rev-vdW-DF2 predicts that the band of the O-H stretch of OH bonded to Hf (one mode per cell) at the reacting site after the step Hf-O-H* + ZnEt2 → Hf-O-ZnEt* + C2H6 (earlier: HfCl4 binds at O-H and loses Cl as HCl, then H2O replaces the grafted group's Cl with OH, releasing HCl (three times)) on α-cristobalite SiO2(101) with 4.9 single silanols per nm² (1.6 nm² cell) (remark: the product may have lower forms) has a mean length of the stretching bonds of 0.969 Å.